DFT results

Compound & Case & Theory & Remark & Log10 of the uptake rate on TiN(100) over that on SiO2 (150 °C) & Log10 of the uptake rate on TiN(100) over that on SiO2 (250 °C) & Log10 of the uptake rate on TiN(100) over that on SiO2 (350 °C) \\
\hline
TiN(100) (bare) versus OH-terminated a-SiO2 at 4.1 per nm² & initial uptake of bis(tert-butylimido)bis(dimethylamido)molybdenum after the inhibitor pyridine (100 Pa; a full layer wherever it stays), at 10 Pa precursor & transition-state theory on rev-vdW-DF2//r2SCAN+rVV10 (no better than guessing on published processes) & this method missed its lab check on sticking probabilities; first steps on ideal surfaces, not a film's selectivity; one patch of a glass that a learned potential made; the slab has a lower form; this approach missed its lab check on selectivity; uptake on SiO2 may be too high; uptake on TiN(100) may be too low & -54.9 & -46.6 & -40.9 \\